Calculated properties

We ran r²SCAN on an Au-for-Zn substitution in wurtzite zinc monoxide (relaxed off-site Au configuration, +1 charge state) (remark: sensitive to a small gap between the defect's levels) and found that its on-site force constant of Au along the softest direction is 5.6 eV/Å², its middle eigenvalue of the on-site force-constant matrix of Au is 9.0 eV/Å² and its Au self-force constant along the stiffest principal axis is 29.8 eV/Å². We ran HSE on Au at an interstitial site in zinc-blende indium monophosphide in F-43m (q = +1) (remark: rough, as an atom is too loosely held to be harmonic) and found that its on-site force constant of Au along the softest direction is 1.5 eV/Å², its middle eigenvalue of the on-site force-constant matrix of Au is 6.0 eV/Å² and its Au self-force constant along the stiffest principal axis is 6.0 eV/Å².